First-principles data

Within DFT (r2SCAN), chalcopyrite GeP₂Zn(101) [I4̄2d, tetragonal] (terminated by a half-occupied layer of P, with Zn, P and Ge beneath) is found to have a mean surface energy of 1.01 J/m², an empty surface states below conduction bottom of 0.89 eV and a mean tensile surface stress averaged over directions of 2.5 N/m.